Calculated properties

compound & space group & theory & result \\
\hline
CaY2As2 & P4/mbm & r2SCAN meta-GGA & product of resistivity and electron mean free path along the least favourable axis 134 ×10⁻¹⁶ Ω m² \\
CeNI & P4/nmm & r2SCAN shifted to the HSE06 gap+SOC & calculated energy difference ΔE (absorption onset minus band gap) 0.03 eV; E$_{onset}$ (direct absorption, α = 10/μm) 2.32 eV; direct absorption coefficient at 589 nm 3.1 per μm; limiting efficiency of a 0.5-micrometre-thick solar cell based on the direct absorption spectrum 23.0 % \\
PaBrCl4 & Pnnm & r2SCAN+rVV10 & energy spacing of the two uppermost valence bands 0.00 eV \\
Rb4AgZn3F12 & Im-3m & r2SCAN meta-GGA & unscreened free-carrier plasma energy ħω_p 1.08 eV; lowest plasmon energy ħω_pl 0.72 eV; width of the transparency window above the plasmon 0.53 eV; solar absorptance of an opaque sample 92 %; T$_{lum}$ (film thickness 10 nm) 94 %; mean imaginary part of the interband dielectric function from 800 to 2500 nm 0.39 \\